Calculated properties

We ran RPBE//r2SCAN+rVV10 on the etch step *RuF3 + *F → RuF4(g) (the Ru is an adatom, and takes F from the terrace) on Ru(0001) bearing 1.0 terrace F per nm² (1.01 nm² slab cell) (remark: not checked against measurements; a structure isn't fully relaxed) and found that its ΔE_rxn (to adsorbed products) is 0.52 eV and its E(adsorbed product, lowest form found) − E(reactant state) is 0.66 eV.
When a defect pair of a Si vacancy and substitutional O on the C site in 3C-silicon carbide in No. 216 (3C polytype, charge +1, spin 3/2, about C3v symmetry, nucleus: O with 3 Si at 1.84 to 1.85 Å, part of the defect, 3.5 Å from the atom with the most spin) is calculated with DFT-HSE06 (remark: a state with opposed spins is lower; not HSE06's ground state), the principal component of A(¹⁷O) with the smallest absolute value is -1.37 MHz, the oxygen-17 hyperfine interaction tensor eigenvalue with the middle absolute value is -1.37 MHz, the ¹⁷O principal hyperfine coupling constant (largest in magnitude) is -3.50 MHz and the core contribution to the ¹⁷O Fermi contact term is 0.59 MHz.
We ran rev-vdW-DF2 on Mo(PF3)* → Mo* + PF3* on the Mo(110) surface (remark: this method missed its lab check; no saddle, as the path falls straight to the products; the top lies below the separated reactants or products) and found that its barrier along the proposed path, relative to the adsorbed reactant is 0.24 eV.
We ran PBE0-D3(BJ)//ωB97X-D3(BJ) on gaseous (CF3)2CHOH (name: hexafluoroisopropanol) and found that its vertical ionization energy is 11.91 eV and its adiabatic ionization energy (AIE) is 11.13 eV.
When an O atom (bonded to 1 In, 2 Ga and 1 Zn; 3.10 Å from the defect) at interstitial H (charge -1; as a hydroxyl; nearest metals Zn at 2.2 Å, Ga at 2.4 Å, Ga at 2.6 Å, In at 2.7 Å and Ga at 3.1 Å) in non-crystalline InGaZnO4 is calculated with DFT-r2SCAN (remark: not checked against measurements; a learned potential made the glass; the structure isn't a minimum in HSE06; metals trap two of the electrons, and in HSE06 such forms are almost never as stable as charge +1; includes a lasting rearrangement of the glass; without the cell's charged background, about 0.2 eV higher per unit of positive charge; with the core hole its sign may differ), the O 1s binding energy shift without final-state effects, relative to the O average in the defect-free film is 0.33 eV and the initial-state contribution to the O 1s binding energy shift, referenced to the same atom with no defect present is -0.03 eV.
We ran r2SCAN+rVV10 on the reaction C5HF6O2* + H2 → Hhfac + H* at a full inhibitor layer of hexafluoroacetylacetone (enol) (bound by Hhfac + OH* → C5HO2F6* + H2O; 0.7 per nm²) on methylated amorphous SiO2 (a model of SiOCH), with 2.8 Si-CH3 and 1.4 OH per nm² (1.45 nm² cell) (remark: one patch of a glass that a learned potential made; the slab may have a lower form) and found that its dTS(H–O) of the bond formed in the reaction is 1.05 Å, its dTS(H–Si) of the bond formed in the reaction is 1.53 Å, its H-H distance at the transition state, for a bond that the reaction breaks is 1.18 Å, its dTS(O–Si) of the bond cleaved in the reaction is 1.92 Å, its lower bound on the imaginary frequency of the transition state is 46 cm-1 and its zero-point correction to the activation energy measured from the separated reactants is 0.23 eV.
When the reaction CCN* → C2* + N* on Al-terminated Al3Ta(110) is calculated with harmonic transition-state theory on optB88-vdW//rev-vdW-DF2 (remark: the same calculation in rev-vdW-DF2 missed its lab check on barriers), the log10(kf/s⁻¹) at 200 °C is -1.6, the log10(kf/s⁻¹) at 300 °C is 0.9, the log10(kf/s⁻¹) at 400 °C is 2.7 and the base-10 logarithm of the per-site reverse rate constant in s⁻¹ at 300 °C and unit coverages is 3.2.
We ran r2SCAN + T-matrix and Boltzmann transport on Sn on Ge's site in zinc-blende GeSi in F-43m (ordered model, neutral, 1e20 defects/cm³) (remark: this method missed its lab check; the real, disordered material conducts heat much less well) and found that its relative reduction in κph (300 K) is 44 % and its thermal resistivity increment ΔW (300 K) is 6.2 m K/kW.
We ran one-shot HSE06 on r2SCAN+rVV10 orbitals and geometries on an unsupported (100) nanosheet comprising 6 cationic layers of antipolar Pbca-HfO2 (orientation given for a 10.0 × 5.2 × 5.0 Å bulk cell, 1×2 slab cell, adsorbate-free) (remark: this method missed its lab check; the k-mesh can miss a band edge) and found that its average bulk-referenced IP of the two surfaces is 8.73 eV.
We ran DFT-PBEsol on the band of the C-C stretch of CH3 bonded to C (mixed with the rock of CH3 bonded to C; skeletal bend at S bonded to C and two Cu; one mode per cell) at the reacting site after the step EtSH → SEt* + H* (EtSH dissociates at a bond to H) on adsorbate-free Cu(111) (0.9 nm² per periodic cell) (remark: the product may have lower forms) and found that its d_avg of the bonds involved in the stretching mode is 1.509 Å.
We ran optB88-vdW//rev-vdW-DF2 on the reaction W(C2H5)Cl4* → WCl4* + C2H5* on W(110) (remark: the same calculation in rev-vdW-DF2 missed its lab check; only an estimate, as no saddle converged) and found that its reaction barrier measured from the adsorbed reactant is 0.45 eV.
We ran rev-vdW-DF2 on the IrO(acac) adsorbate on Ir(111) (acac: acetylacetonate) (remark: this method missed its lab check) and found that its formation energy relative to Ir(s), CH4(g), H2O(g) and H2(g) is 6.03 eV.
We ran PBEsol on HSE06 geometries on a Ti vacancy in rutile (titania) (charge -3, spin 1/2, about C1 symmetry, nucleus: O with 3 Ti at 1.93 to 2.01 Å, 2.66 Å from the atom with the most spin) (remark: this charge is never the stable one) and found that its isotropic hyperfine parameter a for ¹⁷O is -4.27 MHz, its ¹⁷O dipolar hyperfine coupling T (A∥ = a_iso + 2T) is -6.28 MHz and its spin density integrated over the atom's Voronoi cell is 0.038 electrons.
When a free-standing (110) film of 3 cation layers cut from zinc blende (F-43m) GaN (indexed with a = 4.5 Å, b = 4.5 Å, c = 4.5 Å, no adsorbates) is calculated with r2SCAN+rVV10 (remark: not checked against measurements), the mean d(M–N_3c) at the surface is 1.89 Å and the Bader partial charge averaged over surface nitrogen atoms bridging 3 cations is -1.51 e.
When the reaction FC6H4NH2 → C6H5FN* + H* (by N-H scission) on amorphous Al2O3 with 7.2 OH per nm² (1.11 nm² cell, gas at 10 Pa) is calculated with transition-state theory on rev-vdW-DF2//r2SCAN+rVV10 (remark: this method missed its lab check on sticking probabilities; one patch of a glass that a learned potential made; the slab has a lower form; with estimated vibrations), the log10 of the first-order rate constant for reaction of the adsorbed species, in s⁻¹, at 250 °C is 2.8.
When a Zn atom (bonded to 4 O; 2.67 Å from the defect) at interstitial H (charge -1; as H on metal; nearest metals Ga at 1.6 Å, Ga at 1.9 Å, Ga at 2.6 Å, Zn at 2.7 Å and Zn at 3.2 Å) in Ga-Zn-O in the amorphous phase (Ga:Zn at. ratio 2:1) is calculated with LAK on r2SCAN geometries (remark: such values missed their lab check; a learned potential made the glass; usually not the lowest form at this charge), the C_Q (e²qQ/h) of ⁶⁷Zn is 15.9 MHz.